First-principles data

At the HSE06 level, Mn on Ga's site next to interstitial Be in wurtzite GaN in P63mc (in its lowest form at each charge) (remark: not checked against measurements) shows a ΔEf (q = +1, EF = E_VBM) at a hydrostatic volume change ΔV/V0 = -1.5% of 165 meV, a ΔEf (q = +1, EF = E_VBM) at a hydrostatic volume change ΔV/V0 = +1.5% of -162 meV, a strain-induced shift in formation energy under -2% in-plane biaxial strain on (001), q = +1, EF = E_VBM of 239 meV, a strain-induced shift in formation energy under +2% in-plane biaxial strain on (001), q = +1, EF = E_VBM of -123 meV, a change in defect formation energy at -1% strain under uniaxial stress along [100] for charge state +1, most favorable orientation, Fermi level at the VBM of 62 meV and a change in defect formation energy at +1% strain under uniaxial stress along [100] for charge state +1, most favorable orientation, Fermi level at the VBM of -16 meV.